Calculated properties

[a mean-field microkinetic model on RPBE//rev-vdW-DF2 (worse than guessing on published processes)] thermal atomic layer deposition of ScSi on the Sc/Si-terminated ScSi(010) surface (axes c < a < b) using ScI3 followed by SiH2I2, doses: 10 Pa for 2 s then 100 Pa for 10 s, with 5 s purges (remark: this model missed its lab check; the model has no silicide that is richer in Si; no growth of ScSi; that may be false, as this functional puts deposition too far uphill): net Sc growth per cycle at 100 °C = 0.00 atoms/nm², net Sc growth per cycle at 200 °C = 0.00 atoms/nm², net Sc growth per cycle at 300 °C = 0.00 atoms/nm², net Sc growth per cycle at 400 °C = 0.00 atoms/nm²